r2SCAN meta-GGA gives SnHf3O8 [Immm] a heat of formation of -3.3 eV/atom.
PET-OMat-S (machine-learned potential) predicts that MgHg2ZnTe4 [P3m1] (+2.25% shear strain between [11-20] and [0001]) has an E_strain of 0.663 meV atom⁻¹ and a shear stress of 0.273 GPa.
HISS predicts that Ga3BiSeTe5 [Cm] (on the lattice of BiSb3SeTe5) has a calculated lowest direct bandgap of 0.554 eV.
AM05 gives Rh2Bi2SeS [P21] (remark: doubtful: the gap is so narrow that the bands may be inverted) an electron effective mass of 0.40 m_0.
HSE06 hybrid DFT predicts that SiGeS2Se2 [P1] has a calculated Eg of 3.0 eV.
rVV10 predicts that SnTi2Se6 [C2/m] (remark: doubtful) has a D(E) averaged from about 0.2 eV below to about 0.2 eV above EF of 0.268 states/eV per atom.
r2SCAN meta-GGA gives ordered In0.5Al0.5Sb [R3m] (remark: without LO-TO splitting) a highest optical phonon frequency at Γ of 319 cm^-1.
r2SCAN+D4 predicts that KLi2AsS4 [I-42m] (remark: doubtful: it includes the strain energy of another functional's geometry) has a heat of formation of -1.1 eV/atom.